* Ir (Fm-3m, no. 225), free-standing 1.16 nm thick (100) film, 6-layer slab at 300 K, current in the [011] direction: RPBE on rescaled r²SCAN geometries (remark: not checked against measurements) Sharvin conductance per unit width 25.3 G₀/nm, Sharvin conductance per unit cross section G_Sh/A 1.68 ×10¹⁵ S/m², ballistic conductance per area normalized to the bulk value 0.843, electrical conductivity normalized to the bulk value for the same constant relaxation time 0.679